DFT results

According to DFT-r2SCAN, Hf0.25Zr0.75O2 in the tetragonal P42/nmc structure with Sc replacing 6.25% of the cations, charge-balanced by vacancies on 1.56% of the O sites (stress-free, one quasi-random Zr23Hf7Sc2O63 cell) (remark: not checked against measurements) has a mean optical permittivity of 4.96.

According to DFT-r2SCAN, tetragonal (P42/nmc) Hf0.5Zr0.5O2 doped with 6.25 at.% Ge (cation basis) (clamped to the polar phase's (001) plane at +1% biaxial strain, in its own lowest orientation, one quasi-random Hf15Zr15Ge2O64 cell) (remark: not checked against measurements; the tetragonal cell is distorted, and is tetragonal only on average) has a mean optical permittivity of 4.75.

At the DFT (LDA) level, P42/nmc-phase Hf0.5Zr0.5O2 whose cation sites are 6.25% La and whose anion sites are 3.12% F (stress-free, one quasi-random Hf15Zr15La2O62F2 cell) (remark: not checked against measurements) shows a mean optical permittivity of 5.30.

At the DFT-r2SCAN level, orthorhombic Pca2_1 HfO2:Zr with Zr on 50% of cation sites and the dopants put into adjacent cation planes in turn, the planes normal to the polar phase's c axis (stress-free, Hf16Zr16O64 cell) (remark: not checked against measurements) shows a mean optical permittivity of 4.88.

According to r²SCAN+rVV10, t-ZrO2 (space group P42/nmc) co-doped with 12.5% Al and 6.25% Ti on cation sites plus 3.12% compensating V_O per O site (stress-free, one quasi-random Zr26Al4Ti2O62 cell) (remark: not checked against measurements; the tetragonal cell is distorted, and is tetragonal only on average) has a mean optical permittivity of 4.83.

According to DFT-PBEsol, t-phase Hf0.5Zr0.5O2 (space group P42/nmc) with 12.5 cation% Y and 12.5 cation% Nb (stress-free, one quasi-random Hf12Zr12Y4Nb4O64 cell) (remark: not checked against measurements) has a mean optical permittivity of 5.40.

At the DFT-HSE06 level, polar orthorhombic (Pca21) ZrO2 with In on 3.12% of the cation sites and Nb on 3.12% of the cation sites (stress-free, one quasi-random Zr30InNbO64 cell) (remark: not checked against measurements) shows a mean optical permittivity of 4.71.

At the r²SCAN+rVV10 level, HfO2 in the tetragonal P42/nmc structure with Sc replacing 12.5% of the cations, charge-balanced by vacancies on 3.12% of the O sites (clamped to the polar phase's (111) plane at -2% biaxial strain, in its own lowest orientation, one quasi-random Hf28Sc4O62 cell) (remark: not checked against measurements; the tetragonal cell is distorted, and is tetragonal only on average) shows a mean optical permittivity of 4.69.

According to DFT-r2SCAN, Hf0.5Zr0.5O2 in the tetragonal P42/nmc structure with Lu replacing 6.25% of the cations, charge-balanced by vacancies on 1.56% of the O sites (clamped to the polar phase's (001) plane at 0% biaxial strain, in its own lowest orientation, one quasi-random Hf15Zr15Lu2O63 cell) (remark: not checked against measurements; the tetragonal cell is distorted, and is tetragonal only on average) has a mean optical permittivity of 4.80.

At the DFT-HSE06 level, the P21/c monoclinic phase of Hf0.5Zr0.5O2 with Fe dopants at 18.8% of cation sites and charge-neutralizing O vacancies at 4.69% of sites (stress-free, one quasi-random Hf13Zr13Fe6O61 cell) (remark: not checked against measurements; an electronic state is unsure) shows a mean optical permittivity of 4.45.

According to DFT-HSE06, polar orthorhombic Hf0.5Zr0.5O2 (Pca2₁) with N on 3.12% of anion sites, charge-compensated by vacancies on 1.56% of O sites (stress-free, one quasi-random Hf16Zr16O61N2 cell) (remark: not checked against measurements) has a mean optical permittivity of 4.62.

According to DFT-HSE06, Pca2₁ ZrO2 with 18.8% Fe on cation sites, compensated by vacancies on 4.69% of O sites (stress-free, one quasi-random Zr26Fe6O61 cell) (remark: not checked against measurements) has a mean optical permittivity of 4.72.

At the DFT-PBEsol level, monoclinic P21/c HfO2 doped with 18.8% Ge on the cation sites (stress-free, one quasi-random Hf26Ge6O64 cell) (remark: not checked against measurements) shows a mean optical permittivity of 4.91.

At the DFT-r2SCAN level, t-HfO2 (space group P42/nmc) co-doped with 6.25% Gd and 3.12% Si on cation sites plus 1.56% compensating V_O per O site (stress-free, one quasi-random Hf29Gd2SiO63 cell) (remark: not checked against measurements; the tetragonal cell is distorted, and is tetragonal only on average; the cell is held, and may deform if free) shows a mean optical permittivity of 4.62.

According to r²SCAN+rVV10, scandium and niobium co-doped ZrO2, monoclinic P21/c polymorph, 6.25% and 6.25% of cation sites respectively (stress-free, one quasi-random Zr28Sc2Nb2O64 cell) (remark: not checked against measurements) has a mean optical permittivity of 4.97.

According to r²SCAN+rVV10, t-ZrO2 (space group P42/nmc) co-doped with 6.25% Y and 6.25% Gd on cation sites plus 3.12% compensating V_O per O site (stress-free, one quasi-random Zr28Y2Gd2O62 cell) (remark: not checked against measurements) has a mean optical permittivity of 4.96.